Simulation summary

With PET-OMAD-S (machine-learned potential), we obtain for Sr2ZnCd3Ge2Si2 in No. 5 (remark: doubtful: the cell and its end members may not have kept one structure) an excess enthalpy over a mechanical mixture of I4mm SrZn2GeSi and I4mm SrCd2GeSi of 10.15 meV atom⁻¹.